Simulation summary

Task: estimate the hybrid DFT (HSE06) result for the neutral Zr vacancy (site 3 of 3) in ZrTaC₂ (P3m1) (pure-element reservoirs, 36-atom supercell) (remark: doubtful: it includes the strain energy of another functional's geometry).
Answer: defect formation energy 8.33 eV